Computed values

We ran r2SCAN meta-GGA on a Ga atom (bonded to 4 O; 2.73 Å from the defect) at an O vacancy (charge +2; the missing O was bonded to 1 In, 1 Ga and 1 Zn; nearest metals Zn at 2.4 Å, In at 2.5 Å, Ga at 2.7 Å, Zn at 3.0 Å and In at 3.2 Å) in amorphous InGaZnO4 of low density (5.53 g/cm³) (remark: such values missed their lab check; a learned potential made the glass) and found that its quadrupole coupling C_Q of ⁷¹Ga is 19.9 MHz and its field-gradient asymmetry η is 0.78.